Computed values

When monoclinic SnIn₄S₇ (Pc) is calculated with r²SCAN+rVV10, the electron effective mass me* at 10° from a is 0.31 m₀, the effective electron mass in the b direction is 0.34 m₀ and the electron effective mass in a direction tilted 10 degrees from the perpendicular to the ab plane is 0.88 m₀.